## SrMg₂H₆ [P4/mmm]
r2SCAN+rVV10 results
remark: the crystal is unstable
reaction energy for H₂ evolution: 0.78 eV per molecule

## Nb3H2 [C2/m]
DFT-r2SCAN results
remark: the crystal is unstable
reaction energy for H₂ evolution: 1.15 eV per molecule

## Cs₂SiH₆ [Fm3̄m]
DFT-r2SCAN results
reaction energy for H₂ evolution: 0.68 eV per molecule
mass of H₂ liberated in step 1 per unit mass of starting material: 1.68 %

## Na2NbH6 [I4/mmm]
DFT-r2SCAN results
remark: the crystal is unstable
reaction energy for H₂ evolution: -0.33 eV per molecule

## Rb₂LiAlH₆ [P3̄m1]
DFT-r2SCAN results
reaction energy for H₂ evolution: 1.06 eV per molecule
mass of H₂ liberated in step 1 per unit mass of starting material: 2.39 %

## BaNiH₃ [P6₃/mmc]
DFT-r2SCAN results
remark: the crystal is unstable
reaction energy for H₂ evolution: 0.34 eV per molecule